Crystal	Symmetry	System	Functional	Remark	Result
alpha-Al2O3	-	interstitial boron atom	r²SCAN	this charge state isn't settled	Bader charge of the B atom (defect charge +3) 2.42 e; Bader charge of the B atom (defect charge +1) 0.85 e; Bader charge of the B atom (defect charge -2) -1.48 e; Bader charge of the B atom (defect charge -3) -2.22 e
low-density a-InGaZnO4 (ρ = 5.24 g/cm³)	-	O atom (bonded to 3 Ga at 1.85 to 1.89 Å), defect-free, melt-quenched sample 8	r²SCAN with semicore states	such values missed their lab check; a learned potential made the glass	quadrupole coupling C_Q of ¹⁷O 5.77 MHz
monoclinic HfO2	P21/c	carbon substituting for oxygen, Wyckoff position 4e, coordinated by 3 Hf and 1 O at an average distance of 2.19 Å	G₀W₀@r²SCAN + r²SCAN relaxation energies	an unsure finite-size correction; the host's gap may be too narrow; not converged with the cell's size; not checked against measurements	transition level above valence band (+4/+3) 2.50 eV
CH2CHCH2 + O → CH2CCH2 + OH reaction with all species adsorbed on Ir(111)	-	-	harmonic transition-state theory on rev-vdW-DF2	this method missed its lab check on barriers	log10 of the forward rate constant in s⁻¹ (200 °C, per site at unit coverages) -0.7; log10 of the forward rate constant in s⁻¹ (300 °C, per site at unit coverages) 1.6; log10 of the forward rate constant in s⁻¹ (400 °C, per site at unit coverages) 3.3; log10 of the backward rate constant in s⁻¹ (300 °C, per site at unit coverages) 3.4
single gas-phase pair of neutral H and N atoms	-	lowest state found, impact parameter b = 0, vs. E_cm	scalar-relativistic Hartree-Fock	not checked against measurements	distance of closest approach (at 1000 eV) 0.0701 Å
the reaction Ru(acac)2(CO)2* → Ru(acac)2(CO)* + CO* on Al-terminated RuAl(100) precovered with 1.9 acac per nm²	-	1.61 nm² cell, acac: acetylacetonate	r²SCAN+rVV10//rev-vdW-DF2	the same calculation in rev-vdW-DF2 missed its lab check on clean surfaces' barriers; the barrier may be too high, as the path starts above the reactants' lowest state; the saddle has no imaginary mode on a rigid slab; the clean surface was searched harder than the layer; it binds differently on the clean surface	energy of the transition state less that on the clean surface, both relative to the gas 0.21 eV
gaseous SiHMeCl	-	name: chlorohydrido(methyl)silicon	binary-encounter-Bethe (BEB) theory on Hartree-Fock orbitals with an ωB97M-V threshold	not checked against measurements	peak total electron-impact ionization cross section 9.71 Å²; electron energy at the peak of the ionization cross section 66 eV
wurtzite GaN with Zn on 8.33% of the cation sites and Sn on 8.33% of the cation sites	-	stress-free, one quasi-random Ga40Zn4Sn4N48 cell	r²SCAN	the same calculation in r2SCAN+rVV10 missed its lab check	optical permittivity perpendicular to c 5.72; optical permittivity along c 5.96